Calculated properties

## melt-quenched amorphous InGaZnO₄ (quench rate 270 K/ps), In atom (neighbours O at 2.06, 2.07, 2.09 and 2.09 Å; nearest metal In at 3.40 Å; 3.56 Å from the defect) at an O vacancy holding one H (charge 0; as H on metal; the missing O was bonded to 2 In, 1 Ga and 1 Zn; nearest metals In at 2.1 Å, Zn at 2.2 Å, In at 2.3 Å, Ga at 3.2 Å and Ga at 3.4 Å)
DFT-r2SCAN results
remark: not checked against measurements; a learned potential made the glass; it may ionize in a larger cell; this method's Ga and In couplings were 30 to 70% too small in two measured radicals; the isotropic part lacks core polarization; this form is never the stable one in HSE06
isotropic ¹¹⁵In hyperfine coupling: 101 MHz
principal ¹¹⁵In hyperfine value (smallest in size): 100 MHz
principal ¹¹⁵In hyperfine value (middle in size): 101 MHz
principal ¹¹⁵In hyperfine value (largest in size): 103 MHz

## OH-terminated α-cristobalite SiO₂(101) with 4.9 single Si-OH groups per nm², band of the O-H stretch of hydrogen-bonded OH bonded to Si (one mode per cell) at the reacting site after the step O-SiMe3* + MoO2Cl2 → O-MoO2Cl* + SiMe3Cl (earlier: SiMe3(NMe2) binds at O-H and loses NMe2 as HNMe2), 1.6 nm² cell
DFT-PBEsol results
remark: not checked against measurements; the product may have lower forms
infrared intensity (per cell, field normal to the surface): 190 km/mol

## ZrO₂ on Si(001) with an interfacial SiO₂ layer, O atom (bonded to 2 Si at 1.64 to 1.66 Å with an angle of 142°; 3.2 Å from the defect's centre; at the Si/SiO2 interface at the channel's upper face) at interstitial H (charge -1; 2.8 Å into the amorphous SiO2 from the Si/SiO2 interface at the channel's upper face) in a stack
HSE06 ΔSCF results
remark: atoms' shifts narrowly missed their lab check; one small model of the interface; atoms move off their sites
core-level O 1s binding-energy shift (relative to the mean line inside the amorphous SiO2 on the channel's upper face without the defect): -1.11 eV

## amorphous-phase Ga₂O₃, O atom (bonded to 3 Ga; 2.67 Å from the defect) at interstitial H (charge -1; as H on metal; nearest metals Ga at 1.6 Å, Ga at 1.8 Å, Ga at 2.8 Å, Ga at 2.9 Å and Ga at 3.0 Å)
DFT-r2SCAN results
remark: not checked against measurements; a learned potential made the glass; usually not the lowest form at this charge; without the cell's charged background, about 0.2 eV higher per unit of positive charge; with the core hole its sign may differ
initial-state O 1s binding-energy shift (relative to its element's mean in the defect-free film): -0.39 eV
initial-state O 1s binding-energy shift (relative to the same atom without the defect): -0.21 eV

## bare (101̄0) face of beta-Si₃N₄, Cl atom (bonded to Hf, and to Si of the surface; one of 2 alike) of intact adsorbed HfCl4, coverage 0.76 per nm²
r²SCAN+rVV10 results
remark: partly dissociated, with a bond stretched by over 18%; at best metastable, as a reacted form is lower
bond length Cl-Hf: 2.77 Å
bond length Cl-Si (to the surface): 2.13 Å
height above the adsorbate-free surface's top heavy atom: 2.5 Å

## CH3 adsorbed on Al-terminated θ-CuAl2(001) precovered with 1.1 iPr-amd per nm², 1.83 nm² cell, iPr-amd: N,N'-diisopropylacetamidinate
rev-vdW-DF2 results
shortest bond from adsorbate C to surface Al: 2.01 Å
C-H bond length within the adsorbate: 1.10 Å

## zinc and silicon co-doped AlN, hexagonal BN-like polymorph with planarity enforced, 16.7% and 16.7% of cation sites respectively, clamped to the wurtzite phase's (0001) plane at +1% biaxial strain, one quasi-random Al32Zn8Si8N48 cell
DFT-PBEsol results
remark: the same calculation in HSE06 missed its lab check
calculated band gap (counting any defect levels): 2.35 eV

## Ca and Ti co-doped wurtzite GaN (16.7% and 16.7% of cation sites, respectively), (0001) film at 0% biaxial strain, one quasi-random Ga32Ca8Ti8N48 cell, lowest unconstrained path found for polarization reversal in 48 formula units
DFT-r2SCAN results
remark: not checked against measurements
switching barrier: 69.8 meV per formula unit

## HfO₂/SiO₂ on s-Si₀.₇₅Ge₀.₂₅(001) (pseudomorphic to Si), O atom (bonded to 1 Si at 1.62 Å and 1 Al at 1.70 Å with an angle of 139°; bonded to the added Al; at the Si0.75Ge0.25/SiO2 interface at the channel's upper face) at a Si dangling bond (backed by one Ge, one O and one Si) with Al in place of the Si (charge 0; 0.7 Å into the Si0.75Ge0.25 from the Si0.75Ge0.25/SiO2 interface at the channel's upper face) in a stack
HSE06 ΔSCF results
remark: atoms' shifts narrowly missed their lab check; one small model of the interface; the alloy is an ordered stand-in
core-level O 1s binding-energy shift (relative to the mean line inside the amorphous SiO2 on the channel's upper face without the defect): -1.67 eV

## zinc-blende AlAs [F-43m], La migration by the vacancy mechanism, path: the lowest for long-range travel, on Al's site, paired with a vacancy of Al, charge -3
DFT-r2SCAN results
remark: not checked against measurements
migration barrier at a hydrostatic volume change of -1.5%: 2.426 eV
migration barrier at a hydrostatic volume change of +1.5%: 2.502 eV
migration barrier at -2% biaxial strain in the (001) plane in the most favourable orientation: 2.395 eV
migration barrier at +2% biaxial strain in the (001) plane in the most favourable orientation: 2.432 eV
migration barrier at -1% strain under uniaxial stress along [110] in the most favourable orientation: 2.441 eV
migration barrier at +1% strain under uniaxial stress along [110] in the most favourable orientation: 2.462 eV

## NiF2(110), reaction NiBr* + F* → Ni vacancy + NiFBr(g) at a top Ni atom (originally bonded to 5 F), 1.20 nm² cell
r²SCAN+rVV10 results
remark: not checked against measurements; a state may be metastable
desorption energy of the etch product: 4.93 eV

## gas-phase oxygen transfer Rh(acac) + N2O → RhO(acac) + N2, acac: acetylacetonate
transition-state theory with Eckart tunneling on PW6B95-D3(BJ)//ωB97X-D3(BJ) results
remark: the same calculation in ωB97M-V missed its lab check on rates; a ground state's spin is unsure; a lower saddle may exist; a far lower saddle may exist
log10 of the rate constant in cm³ molecule⁻¹ s⁻¹ (100 °C, high-pressure limit): -15.0
log10 of the rate constant in cm³ molecule⁻¹ s⁻¹ (200 °C, high-pressure limit): -14.7
log10 of the rate constant in cm³ molecule⁻¹ s⁻¹ (300 °C, high-pressure limit): -14.6
log10 of the rate constant in cm³ molecule⁻¹ s⁻¹ (400 °C, high-pressure limit): -14.4

## the gas-phase reaction [AlMe2Et]2 → 2 AlMe2Et
a collision-limit estimate on CCSD(T)//PBE0-D3(BJ) results
remark: not checked against measurements
log10 of an upper bound on the high-pressure rate constant in s⁻¹ (200 °C): 12.1

## gas-phase reaction GeH₂Cl₂ + H₂ → GeH₃Cl + HCl
transition-state theory with Eckart tunneling on ωB97M-V//ωB97X-D3(BJ) results
remark: this method missed its lab check on rates
log10 of the rate constant in cm³ molecule⁻¹ s⁻¹ (100 °C, high-pressure limit): -40.8
log10 of the rate constant in cm³ molecule⁻¹ s⁻¹ (200 °C, high-pressure limit): -34.7
log10 of the rate constant in cm³ molecule⁻¹ s⁻¹ (300 °C, high-pressure limit): -30.6
log10 of the rate constant in cm³ molecule⁻¹ s⁻¹ (400 °C, high-pressure limit): -27.8

## W-O bond-breaking step in wet etching of WO₃ (modeled by the WO₂(OH)-OWO₂OH cluster) by liquid water, 6 further explicit waters, in pure water, hydrolysis
ωB97M-V/SMD//B3LYP-D4 results
remark: this method missed its lab check; the metal has fewer neighbors than in many solids, so may react far more easily than its film; the metal may hold too few waters; ωB97M-V's barriers on metals are below measured ones; forms with a further bridge, which can be much lower, were left out
Gibbs energy barrier at 25 °C (largest rise from the reactants or any minimum reached first): 52.0 kJ/mol
log10 of the Eyring rate per bond in s⁻¹ (25 °C, in pure water): 3.7

## near-interface hydrogen interstitial in SiO₂/Si(001) model 3, 1.3 Å into the amorphous SiO2 from interface 1, bonded to 1 Si at charge +1, bonded to 1 Si at charge -1
DFT-HSE06 results
remark: one site in one model; shallow levels aren't counted
stable charge across the gap of Si: 1 e